surface reaction MoF$_6$* + Zn* ⟶ MoF$_5$* + ZnF* on the Mo(110) slab by harmonic transition-state theory on RPBE//rev-vdW-DF2 (remark: only an estimate, as no saddle converged; further bonds break past the saddle) → log10 of the reverse reaction rate per site in s⁻¹ at unit coverages and 300 °C -0.4
BHN(C(CH$_3$)(NCH$_3$))(CH$_3$)* → Me-amd* + BH* on the Ru(10$\bar{1}$5) surface, Me-amd: N,N'-dimethylacetamidinate by harmonic transition-state theory on rev-vdW-DF2 (remark: this method missed its lab check on barriers; the barrier may be far too high, as the path may not begin at the reactant's lowest pose) → log10 of the reverse reaction rate per site in s⁻¹ at unit coverages and 300 °C 5.0